DFT results

We ran rev-vdW-DF2 on Al(dmap) adsorbed on Al-terminated Ni2Al3(10-11) (dmap: 1-dimethylamino-2-propoxide) and found that its shortest bond from adsorbate Al to surface Al is 2.55 Å, its shortest bond from adsorbate O to surface Al is 1.91 Å, its longest C-C bond length within the adsorbate is 1.53 Å, its Al-O bond length within the adsorbate is 1.90 Å, its C-O bond length within the adsorbate is 1.44 Å and its Al-N bond length within the adsorbate is 2.11 Å.